Computed values

Calculations on the Mg–Ti complex (Mg_{Si}–Ti_{Si}) in 4H-SiC (on two quasi-cubic Si lattice sites, total spin moment 1 μB in the -1 charge state and 0 μB in the -2 charge state) with hybrid DFT (HSE06) (remark: such values missed their lab check) yield a full width at half maximum of the emission band at 0 K for electron capture at charge -1 of 0.43 eV and a 0 K emission peak width (FWHM) for capture of a VBM hole by the -2 charge state of 0.34 eV.

With hybrid DFT (HSE06), we obtain for the F–vacancy complex (F_{O}–V_{In}) in bixbyite In2O3 (In site with 6 O ligands, mean bond length 2.19 Å, net spin moment 1 μB when the charge is -1 and 0 μB when it is -2) (remark: one charge is never the lowest (negative U); the host also self-traps holes; such values missed their lab check) a 0 K emission peak width (FWHM) for capture of a VBM hole by the -2 charge state of 0.37 eV.

With hybrid DFT (HSE06), we obtain for substitutional Ta on the Al site in alpha-Al2O3 in R-3c (N↑ − N↓ equivalent to 1 μB at q = -3 and 0 μB at q = -4, higher-lying local minimum at q = -3) (remark: one charge is never the lowest (negative U); an unsure charge correction; such values missed their lab check) a 0 K emission peak width (FWHM) for capture of a VBM hole by the -4 charge state of 0.64 eV.

With hybrid DFT (HSE06), we obtain for a substitutional Ag impurity in diamond (C) (spin-polarized, total moment 2 μB at charge state -1 and 1 μB at charge state -2) (remark: the spin is unsure; such values missed their lab check) a full width at half maximum of the emission band at 0 K for electron capture at charge -1 of 0.15 eV and a 0 K emission peak width (FWHM) for capture of a VBM hole by the -2 charge state of 0.16 eV.

With hybrid DFT (HSE06), we obtain for the Sn–vacancy complex (Sn_{Ga}–V_{Ga}) in zinc-blende GaAs (spin-polarized, total moment 2 μB at charge state 0 and 1 μB at charge state -1) (remark: such values missed their lab check) a 0 K emission peak width (FWHM) for capture of a VBM hole by the -1 charge state of 0.08 eV.

Calculations on N on O's site in HfO2 in Pca21 (on the O site with 4 Hf neighbours at a mean 2.18 Å, net spin 0 μB at charge +5 and 1 μB at charge +4, in a metastable form at charge +4) with DD-r2SCAN (remark: it has rearranged away from the named sites; one charge is never the lowest (negative U); an unsure charge correction; a lower structure may be missing; such values missed their lab check) yield a 0 K emission peak width (FWHM) for capture of a VBM hole by the +4 charge state of 0.48 eV.

Calculations on substitutional As on the O site in monoclinic ZrO2 (O site with Zr coordination number 3 and average bond distance 2.09 Å, supercell moment 0 μB for charge +3, 1 μB for charge +2, metastable atomic arrangement for charge +3) with DFT (r2SCAN) (remark: it has rearranged away from the named sites; one charge is never the lowest (negative U); the host also self-traps holes; such values missed their lab check) yield a 0 K emission peak width (FWHM) for capture of a VBM hole by the +2 charge state of 0.40 eV.

With hybrid DFT (HSE06), we obtain for S on O's site next to interstitial H in α-quartz SiO2 in P3221 (net spin 1 μB at charge 0 and 0 μB at charge -1, in a metastable form at charge 0) (remark: one charge is never the lowest (negative U); such values missed their lab check) a full width at half maximum of the emission band at 0 K for electron capture at charge 0 of 0.53 eV and a 0 K emission peak width (FWHM) for capture of a VBM hole by the -1 charge state of 0.55 eV.

Calculations on substitutional La on the Hf site in zircon-type HfSiO4 (spin-polarized, total moment 1 μB at charge state 0 and 0 μB at charge state -1) with DD-r2SCAN (remark: such values missed their lab check) yield a full width at half maximum of the emission band at 0 K for electron capture at charge 0 of 0.64 eV.

Calculations on the Mg–vacancy complex (Mg_{Ga}–V_{Ga}) in hexagonal GaN (N↑ − N↓ equivalent to 2 μB at q = 0 and 3 μB at q = -1, higher-lying local minimum at q = 0) with DFT (r2SCAN) (remark: may be a broken-symmetry spin state; the spin is unsure; such values missed their lab check) yield a full width at half maximum of the emission band at 0 K for electron capture at charge 0 of 0.32 eV.

With DFT (r2SCAN), we obtain for substitutional Ir on the Ga site in β-Ga2O3 in C2/m (Ga site with 6 O ligands, mean bond length 2.00 Å, net spin moment 1 μB when the charge is +1 and 0 μB when it is 0) (remark: the host also self-traps holes; such values missed their lab check) a 0 K emission peak width (FWHM) for capture of a VBM hole by the 0 charge state of 0.49 eV.

With hybrid DFT (HSE06), we obtain for an O vacancy in alpha-quartz GeO2 (N↑ − N↓ equivalent to 1 μB at q = +1 and 0 μB at q = 0, higher-lying local minimum at q = 0) (remark: one charge is never the lowest (negative U); such values missed their lab check) a 0 K emission peak width (FWHM) for capture of a VBM hole by the 0 charge state of 0.52 eV.

Calculations on substitutional Sn on the Y site in cubic Y2O3 in Ia-3 (Y site with 6 O ligands, mean bond length 2.28 Å, net spin moment 0 μB when the charge is -1 and 1 μB when it is -2) with hybrid DFT (HSE06) (remark: one charge is never the lowest (negative U); the host also self-traps holes; such values missed their lab check) yield a 0 K emission peak width (FWHM) for capture of a VBM hole by the -2 charge state of 0.47 eV.

With hybrid DFT (HSE06), we obtain for the Sn–N complex (Sn_{Si}–N_{i}) in diamond cubic Si (N↑ − N↓ equivalent to 1 μB at q = 0 and 0 μB at q = -1, higher-lying local minimum at q = 0) (remark: such values missed their lab check) a 0 K emission peak width (FWHM) for capture of a VBM hole by the -1 charge state of 0.14 eV.

Calculations on Hf on La's site in hexagonal La2O3 in P-3m1 (net spin 1 μB at charge 0 and 0 μB at charge -1, in a metastable form at charge 0) with DD-r2SCAN (remark: one charge is never the lowest (negative U); the host also self-traps holes; such values missed their lab check) yield a 0 K emission peak width (FWHM) for capture of a VBM hole by the -1 charge state of 0.44 eV.

Calculations on substitutional Rh on the Hf site in HfZrO4 in Pc (spin-polarized, total moment 1 μB at charge state 0 and 0 μB at charge state -1) with DFT (r2SCAN) (remark: the host also self-traps holes; such values missed their lab check) yield a 0 K emission peak width (FWHM) for capture of a VBM hole by the -1 charge state of 0.47 eV.

Calculations on W on In's site in zinc-blende InP in F-43m (net spin 2 μB at charge +1 and 1 μB at charge 0) with hybrid DFT (HSE06) (remark: such values missed their lab check) yield a 0 K emission peak width (FWHM) for capture of a VBM hole by the 0 charge state of 0.11 eV.

With hybrid DFT (HSE06), we obtain for substitutional Sn on the Mg site in rock-salt MgO (spin-polarized, total moment 1 μB at charge state +1 and 0 μB at charge state 0) (remark: one charge is never the lowest (negative U); such values missed their lab check) a 0 K emission peak width (FWHM) for capture of a VBM hole by the 0 charge state of 0.75 eV.

Calculations on substitutional Cu on the Zn site in zinc-blende ZnS in F-43m (spin-polarized, total moment 1 μB at charge state 0 and 0 μB at charge state -1) with DD-r2SCAN (remark: such values missed their lab check) yield a full width at half maximum of the emission band at 0 K for electron capture at charge 0 of 0.20 eV.

Calculations on substitutional Cr on the Ti site in anatase TiO2 (spin-polarized, total moment 2 μB at charge state +2 and 1 μB at charge state +1) with HISS (remark: the same atoms are lower as another defect; the spin is unsure; such values missed their lab check) yield a full width at half maximum of the emission band at 0 K for electron capture at charge +2 of 0.64 eV.

Calculations on substitutional Ru on the Ga site in CuAu-type InGaAs2 (spin-polarized, total moment 0 μB at charge state +1 and 1 μB at charge state 0) with DFT (r2SCAN) (remark: one charge would lose its carrier to a band; such values missed their lab check) yield a 0 K emission peak width (FWHM) for capture of a VBM hole by the 0 charge state of 0.11 eV.

With hybrid DFT (HSE06), we obtain for the Hf–vacancy complex (Hf_{Si}–V_{N}) in beta-Si3N4 (N site with 3 Si ligands, mean bond length 1.74 Å, net spin moment 1 μB when the charge is -2 and 0 μB when it is -3) (remark: such values missed their lab check) a 0 K emission peak width (FWHM) for capture of a VBM hole by the -3 charge state of 0.63 eV.

With HISS, we obtain for a F vacancy in CaF2 in Fm-3m (spin-polarized, total moment 0 μB at charge state +1 and 1 μB at charge state 0) (remark: such values missed their lab check) a 0 K emission peak width (FWHM) for capture of a VBM hole by the 0 charge state of 0.65 eV.